Simulation summary

formula; symmetry; method; volume [A^3/atom]
zinc titanium nitride (ZnTiN2); P3m1, trigonal; r2SCANh; 10.5